Calculated properties

We ran DFT (r2SCAN) on Cs2ZnF4 (space group I4/mmm) and found that its cesium 5p occupation number per atom is 5.9, its occupied Cs 5p band center relative to the valence band maximum is -5.60 eV, its zinc 3d occupation number per atom is 10, its occupied Zn 3d band center relative to the valence band maximum is -3.09 eV, its fluorine 2p occupation number per atom is 5.8 and its occupied F 2p band center relative to the valence band maximum is -1.85 eV.

When Ti2AgZn3 (space group P4/mmm) is calculated with DFT (r2SCAN), the titanium 3d occupation number per atom is 3.2, the normalized first moment of the occupied Ti 3d projected density of states about EF is -1.45 eV, the silver 4d occupation number per atom is 9.9, the normalized first moment of the occupied Ag 4d projected density of states about EF is -5.21 eV, the zinc 3d occupation number per atom is 9.9 and the normalized first moment of the occupied Zn 3d projected density of states about EF is -7.35 eV.

We ran r2SCAN+rVV10 on RbKPdS2 (space group Imm2) and found that its sulfur 3p occupation number per atom is 4.9 and its occupied S 3p band center relative to the valence band maximum is -2.31 eV.

When Cs4In3PuBr12 (space group Im-3m) is calculated with r2SCAN+U, the plutonium 5f occupation number per atom is 5.3, the normalized first moment of the occupied Pu 5f projected density of states about EF is -2.08 eV, the bromine 4p occupation number per atom is 5.4 and the normalized first moment of the occupied Br 4p projected density of states about EF is -3.65 eV.

When LaNi5Sn (space group P6_3/mmc) is calculated with DFT (r2SCAN), the lanthanum 5d occupation number per atom is 2.6, the normalized first moment of the occupied La 5d projected density of states about EF is -2.98 eV, the lanthanum 4f occupation number per atom is 0.3, the normalized first moment of the occupied La 4f projected density of states about EF is -1.78 eV, the nickel 3d occupation number per atom is 8.9 and the normalized first moment of the occupied Ni 3d projected density of states about EF is -1.84 eV.

We ran DFT (r2SCAN) on Co3Pt (space group Pmm2) and found that its cobalt 3d occupation number per atom is 7.7, its normalized first moment of the occupied Co 3d projected density of states about EF is -2.71 eV, its platinum 5d occupation number per atom is 9.0 and its normalized first moment of the occupied Pt 5d projected density of states about EF is -4.28 eV.

When BaCaPBr (space group R3m) is calculated with r2SCAN+rVV10, the barium 5p occupation number per atom is 6.0, the occupied Ba 5p band center relative to the valence band maximum is -12.67 eV, the phosphorus 3p occupation number per atom is 5.0, the occupied P 3p band center relative to the valence band maximum is -0.47 eV, the bromine 4p occupation number per atom is 5.8 and the occupied Br 4p band center relative to the valence band maximum is -4.13 eV.

When La5Y3P8 (space group R-3m) is calculated with r2SCAN+rVV10, the lanthanum 5d occupation number per atom is 2.0, the lanthanum 4f occupation number per atom is 0.2, the normalized first moment of the occupied La 4f projected density of states about EF is -1.28 eV, the yttrium 4d occupation number per atom is 1.8, the phosphorus 3p occupation number per atom is 4.0 and the normalized first moment of the occupied P 3p projected density of states about EF is -1.72 eV.

When BaCuNpSe4 (space group P2_1/m) is calculated with r2SCAN+rVV10, the barium 5p occupation number per atom is 6.0, the normalized first moment of the occupied Ba 5p projected density of states about EF is -13.01 eV, the copper 3d occupation number per atom is 9.7, the normalized first moment of the occupied Cu 3d projected density of states about EF is -2.52 eV, the neptunium 6d occupation number per atom is 2.2 and the neptunium 5f occupation number per atom is 4.0.

When YbMnSi (space group Pnma) is calculated with DFT (r2SCAN), the ytterbium 5d occupation number per atom is 2.0, the normalized first moment of the occupied Yb 5d projected density of states about EF is -3.44 eV, the ytterbium 4f occupation number per atom is 13.7, the normalized first moment of the occupied Yb 4f projected density of states about EF is -0.32 eV, the manganese 3d occupation number per atom is 5.5 and the normalized first moment of the occupied Mn 3d projected density of states about EF is -3.22 eV.

We ran DFT (r2SCAN) on rhombohedral LaCuO3 and found that its oxygen 2p occupation number per atom is 4.9 and its occupied O 2p band center relative to the valence band maximum is -2.76 eV.

When Pd2AuBi (space group P4/mmm) is calculated with DFT (r2SCAN), the bismuth 6p occupation number per atom is 3.0 and the normalized first moment of the occupied Bi 6p projected density of states about EF is -4.06 eV.

We ran DFT (r2SCAN) on La2Pd5Ge (space group I4mm) and found that its lanthanum 5d occupation number per atom is 1.9, its normalized first moment of the occupied La 5d projected density of states about EF is -2.99 eV, its lanthanum 4f occupation number per atom is 0.2, its normalized first moment of the occupied La 4f projected density of states about EF is -2.43 eV, its palladium 4d occupation number per atom is 9.3 and its normalized first moment of the occupied Pd 4d projected density of states about EF is -3.10 eV.

We ran r2SCAN+rVV10 on ScTe2 (space group Cmcm) and found that its scandium 3d occupation number per atom is 1.7, its normalized first moment of the occupied Sc 3d projected density of states about EF is -2.58 eV, its tellurium 5s occupation number per atom is 1.8, its normalized first moment of the occupied Te 5s projected density of states about EF is -11.22 eV, its tellurium 5p occupation number per atom is 4.5 and its normalized first moment of the occupied Te 5p projected density of states about EF is -2.79 eV.

We ran DFT (r2SCAN) on Ni6IrZn5 (space group Immm) and found that its nickel 3d occupation number per atom is 9.0, its normalized first moment of the occupied Ni 3d projected density of states about EF is -1.72 eV, its iridium 5d occupation number per atom is 8.3, its normalized first moment of the occupied Ir 5d projected density of states about EF is -3.02 eV, its zinc 3d occupation number per atom is 10 and its normalized first moment of the occupied Zn 3d projected density of states about EF is -7.38 eV.

When fibrous red P (space group P-1) is calculated with r2SCAN+rVV10, the phosphorus 3p occupation number per atom is 3.3 and the occupied P 3p band center relative to the valence band maximum is -3.73 eV.

We ran r2SCAN+U on Ag2CuHgF6 (space group P2_1/c) and found that its fluorine 2p occupation number per atom is 5.7 and its occupied F 2p band center relative to the valence band maximum is -3.78 eV.

We ran DFT (r2SCAN) on CoAu3Sn6 (space group P2_1/c) and found that its tin 5p occupation number per atom is 2.6 and its normalized first moment of the occupied Sn 5p projected density of states about EF is -3.45 eV.

When CaZnSi2 (space group Cmcm) is calculated with DFT (r2SCAN), the zinc 3d occupation number per atom is 9.9, the normalized first moment of the occupied Zn 3d projected density of states about EF is -8.30 eV, the silicon 3p occupation number per atom is 3.5 and the normalized first moment of the occupied Si 3p projected density of states about EF is -3.65 eV.

When EuPdP (space group P6_3/mmc) is calculated with DFT (r2SCAN), the europium 5d occupation number per atom is 1.6, the europium 4f occupation number per atom is 6.7, the normalized first moment of the occupied Eu 4f projected density of states about EF is -0.34 eV, the palladium 4d occupation number per atom is 9.2, the normalized first moment of the occupied Pd 4d projected density of states about EF is -3.32 eV and the phosphorus 3p occupation number per atom is 3.8.

We ran DFT (r2SCAN) on Y4AuTe (space group Pnma) and found that its tellurium 5p occupation number per atom is 4.4 and its normalized first moment of the occupied Te 5p projected density of states about EF is -4.33 eV.

We ran DFT (r2SCAN) on RhPd2PtGe2 (space group Pmc21) and found that its rhodium 4d occupation number per atom is 8.4, its normalized first moment of the occupied Rh 4d projected density of states about EF is -2.33 eV, its palladium 4d occupation number per atom is 9.3, its normalized first moment of the occupied Pd 4d projected density of states about EF is -3.36 eV, its platinum 5d occupation number per atom is 9.0 and its normalized first moment of the occupied Pt 5d projected density of states about EF is -3.98 eV.

When TaFe4Ga (space group F-43m) is calculated with DFT (r2SCAN), the tantalum 5d occupation number per atom is 4.1, the normalized first moment of the occupied Ta 5d projected density of states about EF is -2.78 eV, the iron 3d occupation number per atom is 6.8, the normalized first moment of the occupied Fe 3d projected density of states about EF is -2.57 eV, the gallium 4s occupation number per atom is 1.2 and the normalized first moment of the occupied Ga 4s projected density of states about EF is -7.61 eV.

When LiTi2N3 (space group Immm) is calculated with DFT (r2SCAN), the titanium 3d occupation number per atom is 2.2, the occupied Ti 3d band center relative to the valence band maximum is -3.65 eV, the nitrogen 2p occupation number per atom is 4.2 and the occupied N 2p band center relative to the valence band maximum is -3.24 eV.

We ran DFT (r2SCAN) on Sr2AgAl7 (space group P4mm) and found that its silver 4d occupation number per atom is 9.8, its normalized first moment of the occupied Ag 4d projected density of states about EF is -5.54 eV, its aluminum 3p occupation number per atom is 2.4 and its normalized first moment of the occupied Al 3p projected density of states about EF is -2.90 eV.

When Ba2AlCrTe5 (space group Cmc2_1) is calculated with r2SCAN+rVV10, the barium 5p occupation number per atom is 6.0, the occupied Ba 5p band center relative to the valence band maximum is -13.22 eV, the aluminum 3p occupation number per atom is 1.9, the chromium 3d occupation number per atom is 4.8, the occupied Cr 3d band center relative to the valence band maximum is -2.14 eV and the tellurium 5s occupation number per atom is 1.8.

When ScNiCu2 (space group I-4m2) is calculated with DFT (r2SCAN), the scandium 3d occupation number per atom is 2.1, the normalized first moment of the occupied Sc 3d projected density of states about EF is -2.60 eV, the nickel 3d occupation number per atom is 8.9, the normalized first moment of the occupied Ni 3d projected density of states about EF is -1.78 eV, the copper 3d occupation number per atom is 9.7 and the normalized first moment of the occupied Cu 3d projected density of states about EF is -3.51 eV.

When Ag3PtF8 (space group C222) is calculated with DFT (r2SCAN), the silver 4d occupation number per atom is 9.7, the normalized first moment of the occupied Ag 4d projected density of states about EF is -1.91 eV, the platinum 5d occupation number per atom is 7.4, the normalized first moment of the occupied Pt 5d projected density of states about EF is -4.48 eV, the fluorine 2p occupation number per atom is 5.6 and the normalized first moment of the occupied F 2p projected density of states about EF is -4.60 eV.

When TiMnIrGa (space group I-4m2) is calculated with DFT (r2SCAN), the gallium 4s occupation number per atom is 1.2, the occupied Ga 4s band center relative to the valence band maximum is -7.84 eV, the gallium 4p occupation number per atom is 2.8 and the occupied Ga 4p band center relative to the valence band maximum is -3.83 eV.

When Ba2Fe3HP6O22 (space group P-1) is calculated with r2SCAN+U, the barium 5p occupation number per atom is 6.0, the occupied Ba 5p band center relative to the valence band maximum is -10.32 eV, the iron 3d occupation number per atom is 5.6, the occupied Fe 3d band center relative to the valence band maximum is -5.68 eV, the hydrogen 1s occupation number per atom is 0.4 and the occupied H 1s band center relative to the valence band maximum is -7.78 eV.

When Zr3Pd4Bi4 (space group Pm) is calculated with DFT (r2SCAN), the zirconium 4d occupation number per atom is 3.0, the normalized first moment of the occupied Zr 4d projected density of states about EF is -2.34 eV, the palladium 4d occupation number per atom is 9.3, the normalized first moment of the occupied Pd 4d projected density of states about EF is -3.45 eV, the bismuth 6s occupation number per atom is 1.7 and the normalized first moment of the occupied Bi 6s projected density of states about EF is -11.42 eV.

When C16H14BN6Tl (space group P2_1) is calculated with r2SCAN+rVV10, the thallium 6s occupation number per atom is 1.9, the occupied Tl 6s band center relative to the valence band maximum is -2.71 eV, the thallium 6p occupation number per atom is 0.7, the occupied Tl 6p band center relative to the valence band maximum is -1.68 eV, the boron 2p occupation number per atom is 2.1 and the occupied B 2p band center relative to the valence band maximum is -2.92 eV.